Simulation summary

GGA-PBEsol gives Ge substituting for Si in Fe2Si (I4/mmm) (1 in 9) a density of states within about 0.4 eV of the Fermi energy of 0.872 states/eV per atom, a spin polarization near E_F of 21.84 %, a total magnetic moment per cell of 20.62 μB and a highest spin moment of any atom of 1.226 μB.
GGA-PBE gives a (1 0 0)-oriented surface of Hg3S2Se (I-4m2) (4.2 Å film) a computed VBM–CBM gap of 1.30 eV.
GGA-PBEsol gives a (1 1 0)-oriented surface of indium antimonide-I (7.0 Å film) a CBM depth below vacuum of 4.41 eV. In the lab, the (110) surface of InSb (F-43m) shows an electron affinity of 4.59 eV (single crystal, (110) face, photoelectric threshold minus gap).
PBEsol+D3 predicts that a (1 0 0)-oriented surface of BiCl2CuS (Cmcm) (4.0 Å film) (remark: doubtful: it includes the strain energy of another functional's geometry) has a specific surface energy of 0.46 J m-2.
PBE+D3(BJ) gives neutral Se on the I site (Se_I) in SbSeI (antimony selenoiodide) (P21/c) (36-atom cell) an average outward displacement of the defect's nearest neighbors of -0.242 Å and a max. displacement of host atoms of 0.244 Å.
GGA-PBE gives a (10-10)-oriented surface of Al6CuPt2 (P-3m1) (3.6 Å film) a density of states within about 0.2 eV of the Fermi energy of 0.631 states/eV per atom.
r2SCAN+SOC predicts that the (001) surface of rock-salt TlBr (Fm-3m) (6.8 Å film) (remark: doubtful: it includes the strain energy of another functional's geometry) has a specific surface energy of 0.08 J m-2.
DFT-LDA predicts that a (0 0 1)-oriented surface of B27-titanium monoboride (6.8 Å film) (remark: doubtful: it includes the strain energy of another functional's geometry) has a specific surface energy of 3.66 J m-2.